Computed values

- α-cesium chloride in Pm$\bar{3}$m, cubic: TDDFT on the F centre (PBE0, in an embedded cluster) average TD-DFT excitation energy of the F-center absorption band 2.43 eV, TD-DFT energy of the lowest component of the F-centre absorption band 2.43 eV, TD-DFT splitting of the F-centre absorption band 0.00 eV